{"compound": "VSiC₂", "space_group": "P3m1", "system": "ε_biax = -0.8% in the (0001) plane", "method": "PBEsol", "out-of-plane strain ε_⊥ for the (0001) orientation [%]": 0.588}